According to DFT (PBEsol), Hg5S3SeTe (space group #160) ((0001) plane strained biaxially by -4.5%, remaining dimensions unchanged) has an average nearest-neighbor distance of 2.514 Å, a distance from mercury to the closest atom in its first coordination shell of 2.456 Å and a largest Hg–ligand distance in the first coordination shell of 2.728 Å. According to PW91, cubic CsO4Cl (space group #216) (+1.6% equibiaxial strain in (001)) has a ΔE vs. the undeformed cell of 0.856 meV per atom and an average in-plane stress (tensile positive) of 0.391 GPa. At the r2SCAN meta-GGA level, thallium hexafluorosilicate (space group #225) shows a harmonic mean of the directional hole effective masses of 1.193 m_e. According to DFT (PBEsol), Pt3Zn3Ga2 (space group #25) has a ρ of 13.18 g/cc, an average nearest-neighbor distance of 2.635 Å, an a-axis lattice constant of 4.130 Å, a b-axis length of 5.609 Å, a length of lattice vector c of 5.007 Å and an average Zn-site bond length (12 nearest neighbors) of 2.744 Å. At the r2SCAN meta-GGA level, CoTlFeO4 (space group #62) shows a maximum site-projected spin moment of 4.080 μB. At the DFT (PBEsol) level, AuCuSn8 (space group C222) shows a N(E) within ~0.2 eV of EF of 0.446 states/eV per atom. At the PET-OMat-S (machine-learned potential) level, Pd5CuSn6 (space group P-3m1) shows a min. optical phonon freq. at Γ (imag. as negative) of 43.99 cm^-1. At the r2SCAN meta-GGA level, Al3Te4 (space group Fd-3m) shows an enthalpy of formation of -0.39 eV/atom. According to PET-OMAD-S (machine-learned potential), TiPtPd2Ge2 (space group #10) has a volume of 15.0 Å^3/atom. According to DFT (PBE), BaSr3Pb4 (space group #8) (-1% equibiaxial strain in (001)) has a largest Pb–ligand distance in the first coordination shell of 3.873 Å and an ε⊥ (normal to the (001) plane) of 0.561 %. According to Stillinger-Weber (force field), CdHgTe2 (space group #156) ([11-20] axis strained uniaxially by -2%) has a ΔE vs. the undeformed cell of 2.039 meV per atom and a uniaxial normal stress (compression negative) of -0.983 GPa. At the DFT (PBEsol) level, CeZr (space group R-3m) (+1.5% biaxial strain in the (0001) plane) shows an ε⊥ (normal to the (0001) plane) of -1.099 %. According to rev-vdW-DF2, HfPtPd2Ge2 (space group P2/m) has a theoretical bandgap of 0.00 eV. At the PBE0@PBE level, Ca2H3PO6 (space group P-62m) (+2.4% uniaxial strain along [0001]) shows a theoretical bandgap of 4.24 eV. According to rev-vdW-DF2, SiSH2 (space group #123) has an enthalpy of formation of 0.15 eV/atom. According to DFT (PBE), AlB2-type holmium diboride (remark: doubtful) has a N(E) within ~0.2 eV of EF of 0.708 states/eV per atom and a spin polarization near the Fermi level of -48.53 %.